Calculated properties

A Hf substitutional on Ti in TiW7 in Im-3m (1 out of 4) was studied in vdW-DF-cx, where its density of states within about 0.4 eV of the Fermi energy equals 0.447 states/eV per atom.
Within SCAN0, stannite-type Cu2CdSnTe4 (remark: doubtful) is found to have a calculated largest Eg near the Fermi energy of 1.299 eV.
A vanadium substitutional on Si in Si2N2O (disilicon dinitride oxide) in Cmc21 (1 out of 16) was studied in r2SCAN, where its calculated largest Eg near the Fermi energy equals 1.603 eV and its calculated occupied-unoccupied gap equals 0.986 eV.
Within PBEsol, PdAu2 in R-3m is found to have a calculated band-gap energy of 0.00 eV.